Computed values

r2SCAN meta-GGA run on Ti_Zr substitution in the TiN(001)/amorphous ZrO2/TiN(001) sandwich containing 5.2 extra O per nm², 2.3 angstrom from the electrode's outer atomic plane at interface no. 1, bonding partners 1 N and 6 O, 8.6×10¹³ per square centimetre (remark: one site in one model) finished: Bader electrons gained by the electrode from the defect = -0.03, nearest-neighbour distance of the Ti atom (Ti–O) = 1.800 Å, QTAIM atomic charge of Ti = 2.31 e
LAK run on F_O point defect in a-HfO2 sandwiched by Ru(0001) contacts, distance to the outermost electrode plane 4.0 Å, interface 1, in am-HfO2, coordination 3 Hf, sheet density 10.5×10¹³ cm⁻² (remark: one site in one model; the defect moves or rebonds away from this site) finished: Bader electrons gained by the electrode from the defect = 0.51, QTAIM atomic charge of F = -0.80 e